Simulation summary

GeSi3Ta2 (P4/nmm, No. 129) by DFT (PBEsol) => elastic tensor component C33 407.2 GPa, elastic tensor component C44 189.8 GPa, Hill-averaged Poisson ratio 0.183, longitudinal wave speed cL in a polycrystal 6.285 km/s, vt (polycrystal) 3.914 km/s, ΘD (elastic) 523.6 K
RhCu5 (R32) by DFT (PBEsol) => elastic tensor component C33 312.2 GPa, elastic tensor component C44 46.83 GPa, isotropically averaged Drude plasma energy 4.716 eV, bare in-plane plasma frequency ωp,ab 4.883 eV, ωp ∥ c 4.364 eV, ⟨ρλ⟩ (orientational average) 10.64 10⁻¹⁶ Ω m²
Al8La3Sr (P3m1, No. 156) by DFT (PBEsol) => elastic tensor component C33 90.74 GPa, elastic tensor component C44 37.10 GPa, Hill-averaged Poisson ratio 0.254, longitudinal wave speed cL in a polycrystal 5.091 km/s, vt (polycrystal) 2.924 km/s, ΘD (elastic) 344.5 K
AuGeAs (R3m) by DFT (PBEsol) => elastic tensor component C33 293.6 GPa, elastic tensor component C44 10.65 GPa, Hill-averaged Poisson ratio 0.310, longitudinal wave speed cL in a polycrystal 3.515 km/s, vt (polycrystal) 1.843 km/s, ΘD (elastic) 213.3 K